r2SCAN+rVV10 with HSE06 band edges run on cubic LaPd3(111) contact on hexagonal Si3N4(10-10) (remark: this method failed a lab check: a barrier's change between two metals on one substrate) finished: n-SBH = 3.56 eV, p-SBH = 2.23 eV
r2SCAN+rVV10 with HSE06 band edges run on 1T-TaS2/SnS2 monolayer contact (remark: this method failed a lab check: a barrier's change between two contacts, against spectra) finished: n-SBH = 0.343 eV, p-SBH = 2.121 eV
r2SCAN with HSE06 band edges run on AlGaSb2(110)/NbIr interface (remark: this method failed its lab check) finished: n-SBH = 0.56 eV, p-SBH = 0.28 eV
r2SCAN+rVV10 with HSE06 band edges run on tetragonal TiAl(001) contact on cubic Y2O3(110) (remark: this method failed a lab check: a barrier's change between two metals on one substrate) finished: n-SBH = 0.94 eV, p-SBH = 4.74 eV
r2SCAN+rVV10 with HSE06 band edges run on P63/mmc Nd(0001) on Fm-3m RbBr(100) (remark: this method failed a lab check: a barrier's change between two metals on one substrate; 4f levels left out) finished: n-SBH = 0.40 eV, p-SBH = 4.96 eV
r2SCAN+rVV10 with HSE06 band edges run on CuZn(110) on In2O3(110) (bixbyite structure) finished: n-SBH = -0.02 eV
r2SCAN+rVV10 with HSE06 band edges run on Im-3m Cr(111) on R-3m RbHoO2(0001) (remark: this method failed a lab check: a barrier's change between two metals on one substrate; 4f levels left out) finished: n-SBH = 4.33 eV, p-SBH = 0.73 eV
r2SCAN+rVV10 with HSE06 band edges run on tetragonal Hf3Ge2(100) contact on tetragonal NiSi3P4(100) (remark: this method failed a lab check: a barrier's change between two metals on one substrate) finished: n-SBH = 0.57 eV, p-SBH = 0.34 eV
r2SCAN+rVV10 with HSE06 band edges run on Pt(001) on Nb2O5(111) (B-type pentoxide structure) finished: n-SBH = 1.04 eV
r2SCAN+rVV10 with HSE06 band edges run on rock-salt ThGe(100) contact on ferroelectric orthorhombic HfO2(100) (remark: this method failed a lab check: a barrier's change between two metals on one substrate) finished: n-SBH = 1.57 eV, p-SBH = 4.47 eV
r2SCAN+rVV10 with HSE06 band edges run on cubic TiC(100) contact on tetragonal PtS(101) (remark: this method failed a lab check: a barrier's change between two metals on one substrate) finished: n-SBH = 0.67 eV, p-SBH = 0.90 eV
r2SCAN+rVV10 with HSE06 band edges run on B2 NdZn(100) contact on orthorhombic perovskite YScO3(100) (remark: this method failed a lab check: a barrier's change between two metals on one substrate; 4f levels left out) finished: n-SBH = 1.56 eV, p-SBH = 4.74 eV